Computed values

| formula | case | method | remark | result |
|---|---|---|---|---|
| hydroxyl-terminated α-Al2O3(0001) at a bridging OH coverage of 15.3 nm⁻² | Al atom (in CH3Al; bonded to C, and to 3 O of the surface) of the adsorbed product of the step O-H* + O-AlMe2* → (O)2AlMe* + CH4 (earlier: AlMe3 monomer binds at O-H and loses Me as CH4), 0.73 nm⁻² coverage | r2SCAN ΔSCF on r2SCAN+rVV10 geometries | its lab check passed, but had no case like this; its calibration, in a metal, may not carry over; the product may have lower forms | EB(Al 2p3/2) (adsorbate-free surface E_vac = 0, calibrated to one experimental line) 77.39 eV |
| bare NiAl(110) | surface Al atom (bonded to 6 Ni and 2 Al, and to 2 F of the adsorbate; 0.2 Å above the adsorbate-free surface's top heavy atom) beside reacted XeF2 (split into Xe (with no bond to the surface) and 2 × F (on Al)), coverage 1.08 per nm² | PBEsol ΔSCF on r2SCAN+rVV10 geometries | its lab check passed, but had no case like this; its calibration, in a metal, may not carry over; other products may be lower | Al 2p3/2 binding energy (referenced to the Fermi level, calibrated to one measured line) 73.55 eV |
| clean AlN(10-10) slab | surface Al atom (bonded to 3 N, and to Cl of the adsorbate; level with the adsorbate-free surface's top heavy atom; Al-N 1.84 to 1.91 Å, Al-adsorbate Cl 2.29 Å; one of 2 alike) beside intact adsorbed HfCl4, 1.08 nm⁻² coverage | r2SCAN ΔSCF on r2SCAN+rVV10 geometries | its lab check passed, but had no case like this; its calibration, in a metal, may not carry over | EB(Al 2p3/2) (adsorbate-free surface E_vac = 0, calibrated to one experimental line) 78.79 eV |
| α-cristobalite SiO2(101) with 4.9 single silanols per nm² | Al atom (in C3H9AlNO; bonded to O and N, and to 2 O of the surface) of the adsorbed product of the step O-AlMe(OiPr)* + NH3 → O-Al(NH2)(OiPr)* + CH4 (earlier: AlMe2(OiPr) monomer binds at O-H and loses Me as CH4), coverage 0.61 per nm² | PBEsol ΔSCF on r2SCAN+rVV10 geometries | its lab check passed, but had no case like this; its calibration, in a metal, may not carry over; the product may have lower forms | EB(Al 2p3/2) (adsorbate-free surface E_vac = 0, calibrated to one experimental line) 79.78 eV |
| bare RuAl(110) | surface Al atom (bonded to 6 Ru and 3 Al, and to C of the adsorbate; level with the adsorbate-free surface's top heavy atom) beside reacted CF (split into C (on Al and Ru) and F (on Al and Ru)), coverage 1.00 per nm² | RPBE ΔSCF on r2SCAN+rVV10 geometries | its lab check passed, but had no case like this; its calibration, in a metal, may not carry over; other products may be lower | Al 2p3/2 binding energy (referenced to the Fermi level, calibrated to one measured line) 72.22 eV |